First-principles data

formula, case, method, remark, result
gaseous Ga(OMe)2, name: dimethoxogallium, PBE0-D3(BJ)//ωB97X-D3(BJ), not checked against measurements, first vertical ionization energy 8.29 eV; adiabatic ionization energy 7.43 eV; EA (vertical) 1.51 eV; adiabatic electron affinity (AEA) 2.11 eV; vertical detachment energy of the anion 2.54 eV
gaseous ZnCl(dmae), name: chloro(2-dimethylaminoethoxo)zinc, r2SCAN-D4//ωB97X-D3(BJ), not checked against measurements, first vertical ionization energy 8.67 eV; adiabatic ionization energy (AIE) including structural rearrangement of the cation 7.98 eV; adiabatic electron affinity (AEA) 0.30 eV; vertical detachment energy of the anion 1.61 eV
gaseous SiF3(NCO), name: trifluoro(isocyanato)silane, ωB97M-V//ωB97X-D3(BJ), not checked against measurements, first vertical ionization energy 12.43 eV; adiabatic ionization energy 11.86 eV; adiabatic electron affinity (AEA) 0.26 eV; vertical detachment energy of the anion 2.20 eV
gaseous SiMe(OEt)3, name: triethoxy(methyl)silane, PBE0-D3(BJ)//ωB97X-D3(BJ), not checked against measurements, first vertical ionization energy 9.42 eV; adiabatic ionization energy 8.99 eV